{"formula": "gas-phase dissociative attachment (e + AlCl3(PH3) → PH3 + AlCl3⁻)", "xc": "CCSD(T)//ωB97X-D3(BJ)", "remark": "not checked against measurements", "thermochemical onset at 0 K [eV]": -0.56}
{"formula": "the gas-phase dissociative electron attachment e⁻ + AsF4 → AsF3⁻ + F", "xc": "B2GP-PLYP-D3(BJ)//ωB97X-D3(BJ)", "remark": "not checked against measurements", "thermochemical onset at 0 K [eV]": 0.78}